Calculated properties

intermetallic MnRhCoAl (space group F-43m, cubic) was studied in DFT-HSE06, where its mean atomic volume equals 13.3 Å3/atom. AlRbPH (space group P6_3mc, hexagonal) was studied in HSEsol, where its mean atomic volume equals 21.2 Å3/atom. Within DFT-PBEsol, Cd5SnS2Se4 (space group C2/m, monoclinic) is found to have a mean atomic volume of 22.1 Å3/atom. Within DFT-r2SCAN, Mo2Na8N4SO3 (space group P1, triclinic) (under 2.5 GPa pressure) is found to have a mean atomic volume of 15.3 Å3/atom.